{"compound": "C_3≡Si• defect near the interface of SiO2 on the polar faces of 4H-SiC", "system": "0.8 Å into the 4H-SiC from interface 1, the Si face, (0001), of 4H-SiC against SiO2, total charge 0, reaction: Si• + H2S → Si-SH + H", "method": "r²SCAN + transition-state theory with a kT/h prefactor", "remark": "one path at one site in one model; more than one step, with one saddle converged; not checked against measurements", "decadic logarithm of the forward rate constant in 1/s, corrected for zero-point energy, at 125 °C": -4.7, "decadic logarithm of the forward rate constant in 1/s, corrected for zero-point energy, at 400 °C": 2.7}
{"compound": "O dangling bond on an O with a single Al neighbor near the interface of amorphous Al2O3 on single-layer WSe2", "system": "1.1 Å into the amorphous Al2O3 from interface 2, total charge 0, reaction: O-H + H′2 → O-H′ + HH′", "method": "r²SCAN+rVV10 + transition-state theory with a kT/h prefactor", "remark": "one path at one site in one model; not checked against measurements", "decadic logarithm of the forward rate constant in 1/s, corrected for zero-point energy, at 125 °C": -11.8, "decadic logarithm of the forward rate constant in 1/s, corrected for zero-point energy, at 400 °C": -1.4, "common logarithm of the zero-point-corrected back-reaction rate in s⁻¹ at 125 °C": -11.7, "common logarithm of the zero-point-corrected back-reaction rate in s⁻¹ at 400 °C": -1.4}
{"compound": "a Si dangling bond (backed by three Si) near the interface of HfSiO4 on Si(001)", "system": "0.5 Å into the Si from interface 2, the lower (001) face of Si against HfSiO4, total charge 0, reaction: Si-H + H2O → Si-OH + H2", "method": "r²SCAN+rVV10 + transition-state theory with a kT/h prefactor", "remark": "one path at one site in one model; not checked against measurements", "decadic logarithm of the forward rate constant in 1/s, corrected for zero-point energy, at 125 °C": -1.5, "decadic logarithm of the forward rate constant in 1/s, corrected for zero-point energy, at 400 °C": 4.6, "common logarithm of the zero-point-corrected back-reaction rate in s⁻¹ at 125 °C": -8.6, "common logarithm of the zero-point-corrected back-reaction rate in s⁻¹ at 400 °C": 0.4}
{"compound": "threefold-coordinated Ge atom bonded to two Ge and one O, close to the GeO2/Ge(001) interface", "system": "0.9 Å into the Ge from interface 1, total charge -1, reaction: Ge-H → bare Ge + H in a nearby bond", "method": "r²SCAN + transition-state theory with a kT/h prefactor", "remark": "one path at one site in one model; more than one step, with one saddle converged; a carrier stays in the bands, so the reacting atoms have another charge; not checked against measurements", "decadic logarithm of the forward rate constant in 1/s, corrected for zero-point energy, at 125 °C": -10.5, "decadic logarithm of the forward rate constant in 1/s, corrected for zero-point energy, at 400 °C": -0.7, "common logarithm of the zero-point-corrected back-reaction rate in s⁻¹ at 125 °C": 4.9, "common logarithm of the zero-point-corrected back-reaction rate in s⁻¹ at 400 °C": 8.4}
{"compound": "SiO2 on Si0.75Ge0.25(001) strained to Si", "system": "Si dangling bond (backed by two Si and one Ge, a centre of the Pb family) near the interface, 0.9 Å into the Si0.75Ge0.25 from interface 1, total charge 0, reaction: Si• + H2S → Si-SH + H", "method": "RPBE + transition-state theory with a kT/h prefactor", "remark": "one path at one site in one model; the released atom ends up bonded, not free; not checked against measurements", "decadic logarithm of the forward rate constant in 1/s, corrected for zero-point energy, at 125 °C": 10.2, "decadic logarithm of the forward rate constant in 1/s, corrected for zero-point energy, at 400 °C": 11.6, "common logarithm of the zero-point-corrected back-reaction rate in s⁻¹ at 125 °C": 4.8, "common logarithm of the zero-point-corrected back-reaction rate in s⁻¹ at 400 °C": 8.3}
{"compound": "a Si dangling bond (backed by three Si) near the interface of SiO2 on Si(001) (model 3)", "system": "0.8 Å into the Si from interface 2, total charge 0, reaction: Si• + HF → Si-F + H", "method": "r²SCAN + transition-state theory with a kT/h prefactor", "remark": "one path at one site in one model; the released atom ends up bonded, not free; not checked against measurements", "decadic logarithm of the forward rate constant in 1/s, corrected for zero-point energy, at 125 °C": 2.1, "decadic logarithm of the forward rate constant in 1/s, corrected for zero-point energy, at 400 °C": 6.7}
{"compound": "near-interface oxygen vacancy in a-HfO2/a-SiO2", "system": "1.4 Å into the amorphous SiO2 from interface 2, total charge +1, reaction: H in the O vacancy → the vacancy + H on a nearby anion", "method": "HISS + transition-state theory with a kT/h prefactor", "remark": "one path at one site in one model; an end point may not be fully relaxed; may include a change elsewhere in the stack; more than one step, with one saddle converged; the reactants have a lower arrangement; not checked against measurements", "decadic logarithm of the forward rate constant in 1/s, corrected for zero-point energy, at 125 °C": -29.9, "decadic logarithm of the forward rate constant in 1/s, corrected for zero-point energy, at 400 °C": -12.2}
{"compound": "Si dangling bond with back-bonds to two Si and one Ge near the interface between the HfO2/SiO2 bilayer and Si0.5Ge0.5(001) pseudomorphic to Si", "system": "0.5 Å into the Si0.5Ge0.5 from interface 1, the upper (001) face of Si0.5Ge0.5 against SiO2, total charge +1, reaction: Si-H → bare Si + H in a nearby bond", "method": "r²SCAN + transition-state theory with a kT/h prefactor", "remark": "one path at one site in one model; a carrier stays in the bands, so the reacting atoms have another charge; the same calculation in HSE06 missed its lab check", "decadic logarithm of the forward rate constant in 1/s, corrected for zero-point energy, at 125 °C": -17.3, "decadic logarithm of the forward rate constant in 1/s, corrected for zero-point energy, at 400 °C": -4.7}